r2SCAN+rVV10 run on fluorinated wurtzite ZnO(10-10), with 11.9 F per nm², ligand transfer F* + SiH2Cl2 → Cl* + SiH2FCl, which hands Cl to a top Zn atom (originally bonded to 4 F and 1 O), 1.34 nm² cell (remark: the surface is metastable, as it has a lower form) finished: Cl-Zn distance at the transition state (a bond that the reaction forms) = 2.40 Å, Si-F distance at the transition state (a bond that the reaction forms) = 1.82 Å, Si-Cl distance at the transition state (a bond that the reaction breaks) = 2.33 Å, F-Zn distance at the transition state (a bond that the reaction breaks) = 2.21 Å, lower bound on the transition state's imaginary frequency = 85 cm-1